Simulation summary

rev-vdW-DF2 predicts that Pb2SeS (P4mm) has a formation energy of -0.60 eV atom⁻¹.
DFT (PBEsol) predicts that CoNi$_{3}$Al$_{4}$ (P4/mmm, no. 123) (+1.5% biaxial strain parallel to (001)) has a density of states N(E) averaged over approximately E$_{F}$ ± 0.2 eV of 0.614 states/eV per atom, a strain-induced change in total energy of 3.000 meV atom⁻¹ and a mean in-plane stress (negative in compression) of 2.725 GPa.